Computed values

[r²SCAN-D4/SMD//B3LYP-D4] the aqueous oxidation of the Si-Si bond of SiH(OH)-Si on an edge of a ten-atom cage cut from silicon and capped with H, as on a (100) face (a cluster model of silicon) by H2SO5, 3 further explicit waters, etchant at 1 mol/L, its parts already together, multistep oxidation (remark: this method missed its lab check): free energy of the pre-reaction complex with respect to the isolated reactants at 25 °C = 15.0 kJ/mol, Gibbs free energy of the first transition state (Si-O bond formation and 2 H transfers) relative to the separated reactants at 25 °C = 74.4 kJ/mol, Gibbs free energy change for forming the intermediate adduct from the separated reactants at 25 °C = 69.6 kJ/mol, Gibbs free energy change from the separate reactants to transition state 2 (Si–O bond formation, Si–Si and O–O bond rupture, H transfer) at 25 °C = 70.7 kJ/mol, Gibbs free energy change from the separated reactants to the product complex at 25 °C = -469.7 kJ/mol
[HSE06 hybrid DFT] beta-Ga2O3 (C2/m), interstitial Au (remark: a lower state may be missing; a further charge may be stable; this method missed its lab check): most positive stable charge state = 3 e, lowest stable charge state = 0.00 e
[ωB97X-D3(BJ)] first-order saddle point on the gas-phase ligand-exchange pathway from HfH2(CH3O)2 + AlH3 to HfH3(CH3O) + AlH2(CH3O), singlet pathway: Hf···O separation in the bond undergoing cleavage = 1.95 angstrom, MBO of the breaking Hf–O bond = 0.88, Al···H separation in the bond undergoing cleavage = 2.09 angstrom, MBO of the breaking Al–H bond = 0.20, length of the developing hafnium–hydrogen bond = 1.89 angstrom, MBO of the forming Hf–H bond = 0.77
[LAK on r²SCAN geometries] In-Ga-O in the amorphous phase (In:Ga at. ratio 2:1), O atom (bonded to 2 In and 1 Ga; 2.14 Å from the defect) at an O vacancy (charge +2; the missing O was bonded to 2 In and 1 Ga; nearest metals Ga at 2.0 Å, In at 2.0 Å, In at 2.5 Å, In at 3.4 Å and In at 3.4 Å) (remark: such values missed their lab check; a learned potential made the glass): ¹⁷O QCC (C_Q) = 5.72 MHz
[TASK] V_N near the Si3N4/Si(111) interface, a-Si3N4 side, 3.2 Å from interface 1, site with 3 Si nearest neighbors (remark: one site in one model; shallow levels aren't counted): stable charge state q for EF = EV (Si) = 1 e, stable charge state with the Fermi level at the conduction band minimum of Si = -1 e
[r²SCAN+rVV10] wurtzite-structure GaN containing 12.5 at.% calcium and 12.5 at.% germanium relative to total cations, 0 GPa, Ga36Ca6Ge6N48 quasirandom supercell, single configuration: average volume per cation = 23.92 Å³, c/a ratio = 1.615, mean u parameter = 0.3791
[r²SCAN on HSE06 geometries] α-quartz silica, interstitial Li complexed with a Hf substitutional on Si (Li_i–Hf_Si), charge 0, spin 1/2, about C2 symmetry, nucleus: O with 1 Si at 1.59 Å, 1 Li at 1.82 Å and 1 Hf at 2.04 Å, 2.04 Å from the atom with the most spin, mean of 2 alike (remark: this charge is never the stable one): CQ(¹⁷O) = -2.70 MHz, Voronoi spin population of the atom = 0.064 electrons
[r²SCAN on HSE06 geometries] diamond (carbon), Sc on a lattice site (Sc_C), charge 0, spin 1/2, about Cs symmetry, nucleus: C with 4 C at 1.52 to 1.55 Å, 2.23 Å from the atom with the most spin, mean of 2 alike: Voronoi spin population of the atom = 0.030 electrons
[LAK on r²SCAN geometries] In-Zn-O in the amorphous phase (In:Zn at. ratio 1:3), H atom (neighbours Zn at 1.61 Å (which has 3 O), Zn at 2.04 Å (4 O), In at 2.31 Å (5 O); nearest O at 2.66 and 2.80 Å) at an O vacancy holding one H (charge +1; as H on metal; the missing O was bonded to 1 In and 3 Zn; nearest metals Zn at 1.7 Å, Zn at 2.2 Å, In at 2.2 Å, Zn at 2.5 Å and Zn at 3.2 Å) (remark: such values missed their lab check, which had only other elements; a learned potential made the glass): ²H C_Q = 0.060 MHz, quadrupolar asymmetry parameter ηQ = 0.25
[HSE06//r²SCAN+rVV10] initially bare GaAs(110), after adsorbing 8.9 H per nm², 1.35 nm² cell (remark: r2SCAN+rVV10 missed its lab check on level shifts): valence band maximum of the slab's upper half relative to vacuum = -5.19 eV, LUMO energy of the top half of the slab with respect to the vacuum level = -3.06 eV
[GGA-PBEsol] cubic copper (Fm-3m, cubic), adsorbed atomic Si on the (100) surface, Si adsorbed at the step and coordinated to 2 Cu in the edge row and 2 Cu in the terrace, on unreconstructed stepped (9 -1 1) with 11.4 Å terraces and steps parallel to [011], one Si every 7.6 Å along the step (remark: not checked against measurements; on a coarse k-mesh; may be a saddle): energy above the most favorable binding site at the step = 0.38 eV
[r²SCAN on HSE06 geometries] ordered Hf0.5Zr0.5O2 (Pc, monoclinic), Al substitutional on Zr complexed with an Al substitutional on Hf (Al_Zr–Al_Hf), polar orthorhombic phase, Hf and Zr in alternate (001) planes, charge -1, spin 1/2, about C1 symmetry, nucleus: Hf with 7 O at 2.00 to 2.42 Å, 2.42 Å from the atom with the most spin (remark: this charge is never the stable one; the isotropic part lacks core polarization): A_iso(¹⁷⁷Hf) = -11.4 MHz, axial part (A∥ − A_iso)/2 of the ¹⁷⁷Hf hyperfine tensor = -0.38 MHz
[binary-encounter-Bethe (BEB) theory on Hartree-Fock orbitals with an ωB97M-V threshold] gaseous MnCp(CO)(OH2), name: aqua(carbonyl)(cyclopentadienyl)manganese (remark: not checked against measurements; a ground state's spin is unsure): total electron-impact ionization cross section at 50 eV = 17.5 Å², total electron-impact ionization cross section at 70 eV = 18.9 Å², total electron-impact ionization cross section at 100 eV = 18.8 Å², total electron-impact ionization cross section at 200 eV = 15.5 Å², total electron-impact ionization cross section at 500 eV = 9.45 Å², total electron-impact ionization cross section at 1000 eV = 5.83 Å²
[HSE06 hybrid DFT] cubic BAs (F-43m), Be on B's site next to a vacancy of As, in its lowest form at each charge (remark: not checked against measurements): lowest principal elastic dipole moment at charge 0 (positive sign: defect expands the lattice) = -7.1 eV, second-largest principal component of the elastic dipole tensor for charge state 0 (positive if the defect expands the lattice) = 0.4 eV, elastic dipole tensor, max. principal value (q = 0, > 0 for expansion) = 0.4 eV
[rev-vdW-DF2] single-atom Rh on monolayer h-BN (remark: the same calculation in r2SCAN+rVV10 missed its lab check on barriers): lowest-barrier direction's hop activation energy = 0.049 eV
[GGA-PBEsol] cluster of 3 Ru atoms on a MoTe2 monolayer, lowest-energy isomer identified, without surface reaction (remark: the same calculation in r2SCAN+rVV10 missed its lab check; rests on an intact structure that is metastable against reacting with the surface): formation energy per atom relative to the bulk metal = 3.37 eV, Eb/n relative to isolated gas-phase atoms (positive = bound) = 4.39 eV